| Formula | Case | Theory | Au–N(ligand amine) distance (mean) [angstrom] | Au–O(H) bond length (avg.) [angstrom] | n_HB donated to outer-shell waters | n_HB accepted from outer-shell waters |
|---|---|---|---|---|---|---|
| [Au(C₂H₄NO₂)(OH)]⁻(aq) | linear, singlet, ligand bound by 1 amine N; ligand, in any protonation state: glycinate | B3LYP-D4/C-PCM with 12 explicit outer waters | 2.062 | 2.034 | 2 | 8 |